Simulation summary

At the PBEsol (partly with r2SCAN force constants) + T-matrix and Boltzmann transport level, an arsenic dopant on a hafnium site (AsHf) in baddeleyite-type hafnium(IV) oxide (q = -1, defect density 1×10²⁰ cm⁻³, without phonon-carrier scattering) (remark: the same calculation in r2SCAN missed its lab check on dopants that give free carriers; the defect's scattering is probably a little low; the host's anharmonic force constants fit less well than usual) shows an avg. phonon-defect scattering rate (ΔIFC only, f = 1.5 THz) of 1.3 ns⁻¹, an avg. phonon-defect scattering rate (ΔIFC only, f = 2 THz) of 6.9 ns⁻¹, an avg. phonon-defect scattering rate (ΔIFC only, f = 3 THz) of 55 ns⁻¹, an avg. phonon-defect scattering rate (ΔIFC only, f = 4 THz) of 47 ns⁻¹, an avg. phonon-defect scattering rate (ΔIFC only, f = 6 THz) of 47 ns⁻¹ and an avg. phonon-defect scattering rate (ΔIFC only, f = 8 THz) of 61 ns⁻¹.
According to r2SCAN+rVV10, the removal of one surface atom as SiH4(g) on Si(111), with one H on each top Si atom, after adsorbing 3.5 H per nm² (1.15 nm² cell) (remark: not checked against measurements; a rebuilt layer, which a real surface needn't reach; an upper bound) has an energy of removal at the most favourable site found, using surface ligands where any are needed of 1.41 eV.
At the RPBE//rev-vdW-DF2 level, NHNH_ads on molybdenum (321) (remark: the same calculation in rev-vdW-DF2 missed its lab check on binding energies) shows a harmonic free energy of adsorption at 10 Pa and 200 °C of -1.38 eV, a harmonic free energy of adsorption at 10 Pa and 300 °C of -1.12 eV and a harmonic free energy of adsorption at 10 Pa and 400 °C of -0.86 eV.
According to LAK on r2SCAN geometries, an In atom (neighbours O at 2.08, 2.12, 2.21, 2.24, 2.28 and 2.31 Å; nearest metal In at 3.17 Å; 5.89 Å from the defect) at an O vacancy holding one H (charge 0; as H on metal; the missing O was bonded to 1 In, 1 Ga and 2 Zn; nearest metals Ga at 1.8 Å, Zn at 2.1 Å, In at 2.4 Å, Zn at 2.6 Å and Ga at 2.6 Å) in melt-quenched amorphous InGaZnO4 (quench rate 270 K/ps) (remark: not checked against measurements; a learned potential made the glass; the isotropic part lacks core polarization; this form is never the stable one in HSE06) has an a_iso(¹¹⁵In) of 43.8 MHz, a principal hyperfine parameter Aii of ¹¹⁵In (smallest in magnitude) of 42.0 MHz, an A_mid(¹¹⁵In) (hyperfine principal value of intermediate magnitude) of 42.4 MHz and a largest-magnitude eigenvalue of the In-115 hyperfine matrix of 47.0 MHz.
At the r2SCAN level, an In atom (bonded to 6 O; 2.59 Å from the defect) at interstitial H (charge -1; as a hydroxyl; nearest metals Ga at 2.5 Å, Ga at 2.5 Å, In at 2.5 Å, In at 2.6 Å and In at 2.7 Å) in amorphous oxide of In and Ga in the atomic ratio 3:1 (remark: not checked against measurements; a learned potential made the glass; metals trap two of the electrons, and in HSE06 such forms are almost never as stable as charge +1; without the cell's charged background, about 0.2 eV higher per unit of positive charge; with the core hole its sign may differ) shows an initial-state ΔBE(In 1s) vs. the In mean in the defect-free film of 0.03 eV and an initial-state contribution to the In 1s binding energy shift, referenced to the same atom with no defect present of -0.17 eV.
At the PBE0-D3(BJ) level, the gas-phase reaction BHI2 → BHI + I shows a d_reactant(B-I), leaving ligand of 2.101 angstrom, a Σ(Wiberg-Mayer bond orders) to the leaving ligand of 1.34, a relaxed stretching force constant of the bond being broken of 238 N/m, a total Bader charge of the departing ligand in the reactant complex of -0.27 e and an electronic dissociation energy to frozen fragments of 378 kJ/mol.
At the RPBE on r2SCAN geometries level, the recoil ejection of O from the surface of rearranged form of amorphous SiO2 with OH (O sitting 1.59 Å below the top atom, 2-fold coordinated to substrate Si, kicked straight out along the normal, lateral cell area 1.45 nm², 0 K) (remark: not checked against measurements; a learned potential made the glass) shows an energy cost of removing a neutral oxygen atom with all atomic positions fixed of 8.59 eV.
According to transition-state theory on PBEsol with r2SCAN+rVV10's prefactor, a single adsorbed cobalt atom on (0001)-oriented ruthenium strained 3% in biaxial tension (remark: not checked against measurements) has a k_hop per path along the easiest direction (T = 25 °C) of 1.2e+06 s⁻¹, a k_hop per path along the easiest direction (T = 100 °C) of 2.3e+07 s⁻¹, a k_hop per path along the easiest direction (T = 250 °C) of 6.9e+08 s⁻¹ and a k_hop per path along the easiest direction (T = 400 °C) of 4.6e+09 s⁻¹.
According to r2SCAN (VASP), interstitial gold at a coherent (111) twin boundary in germanium [Fd-3m, No. 227] (charge q = +1, vs. its ground-state bulk site) (remark: not checked against measurements; the reference site may not be converged) has a relative energy of the site adjacent to 6 germanium atoms at a distance of 6.6 Å from the middle of the fault of 0.006 eV and a relative energy of the site adjacent to 6 germanium atoms at a distance of 8.2 Å from the middle of the fault of 0.029 eV.
According to r2SCAN, vacancy-compensated Zn-doped Pca2₁ ZrO2, Zn on 6.25% of cation sites and vacancies on 3.12% of O sites (zero external stress, one Zr30Zn2O62 SQS supercell, one domain, index 1 for the long axis and 3 for the polar axis, pointing along P relative to fluorite) (remark: not checked against measurements) has a piezoelectric stress coefficient e33 of -0.92 C m⁻², a piezoelectric stress coefficient e31 of -1.29 C m⁻², a piezoelectric stress coefficient e32 of -1.58 C m⁻², a piezoelectric stress coefficient e15 of -0.09 C m⁻² and a piezoelectric stress coefficient e24 of 0.80 C m⁻².
At the rev-vdW-DF2 level, F(ads) on Ir(111) predosed with F to 7.8 atoms per nm² (simulation cell of 1.03 nm² in the surface plane) shows a shortest F–Ir bond length between adsorbate and surface of 1.93 angstrom.
According to r2SCAN on r2SCAN+rVV10 geometries, a t-Hf0.5Zr0.5O2 (112) slab in vacuum (P42/nmc, 8 cation layers) (Miller indices referred to a 3.6 × 3.6 × 5.2 Å cell, alternating Hf and Zr planes, 1 O each replaced by 2 F per surface per 37 Å² cell) (remark: not checked against measurements; the film left that phase as it relaxed, and what it became depends on the search) has a slab excess energy over the bulk crystal and isolated HF and H2O at 0 K, divided by the combined area of both faces of 0.130 J m⁻², an energy measured from bulk monoclinic (P21/c) and reservoirs of free HF and H2O at 0 K of 151.4 meV per cation and a size of the vacuum-level shift from one face to the other of 0.00 eV.